Simulation summary

formula; space group; functional; result
CaMg2Zn; Cmcm; DFT (r2SCAN); "reflectance (450 nm) 64 %; reflectance (550 nm) 69 %; reflectance (633 nm) 75 %; reflectance (650 nm) 76 %"
Ba2CuZn3Ge4; P-4m2; DFT (r2SCAN); "unscreened plasma energy of free electrons 4.11 eV; least unscreened plasma energy over polarisations 2.96 eV; lowest plasmon 12.31 eV; sunlight absorbed by an opaque piece 43 %; daylight through a 10 nm film 28 %; width of hyperbolic range 0.09 eV"
CaFeV(P2O7)2; P1; r2SCAN+U; "elastic constant (C11) 145 GPa; elastic constant (C12) 49.3 GPa; elastic constant (C13) 32.5 GPa; elastic constant (C22) 158 GPa; elastic constant (C23) 48.4 GPa; elastic constant (C33) 79.5 GPa"
LiPbYCl6; P-31c; r2SCAN+rVV10; "hole mass (in the ab plane) 0.94 m_e; hole mass (along c) 0.82 m_e"
Sc2Hf3ZrN6; C2/m; DFT (r2SCAN); "wavelength (dip in reflectance) 430 nm; reflectance (dip in reflectance) 5 %"
Zr3WMn8; P1; DFT (r2SCAN); states at the Fermi level 0.65 per eV per atom
SrMg3Cu2; P6/mmm; DFT (r2SCAN); "mean Bader charge (Sr) 1.31 e; mean Bader charge (Mg) 1.17 e; mean Bader charge (Cu) -2.40 e"
Cs3KTe2; P-4m2; r2SCAN+rVV10 shifted to the HSE06 gap; "refractive index at 589 nm (across c) 2.02; refractive index at 589 nm (along c) 2.03"
Li2ZrP2; P-3m1; DFT (r2SCAN); "absorption of a small sphere in water (400 to 700 nm) 17 μm²/μm³; absorption of a small sphere in water (700 to 1350 nm) 3.3 μm²/μm³"
YTiZn4; F-43m; DFT (r2SCAN); "field gradient Vzz (Y) 0.00 ×10²¹ V/m²; field gradient Vzz (Ti) 0.00 ×10²¹ V/m²; field gradient Vzz (Zn) 2.68 ×10²¹ V/m²; field gradient's asymmetry (Zn) 0.00; quadrupole coupling size (Zn) 7.90 MHz; highest NQR line (Zn) 2.37 MHz"
BaPdInSn2; I4mm; DFT (r2SCAN); resistivity times mean free path along worst axis 24.4 ×10⁻¹⁶ Ω m²
Ca3AgAl8; R3m; DFT (r2SCAN); "reflectance (450 nm) 64 %; reflectance (550 nm) 61 %; reflectance (633 nm) 65 %; reflectance (650 nm) 66 %"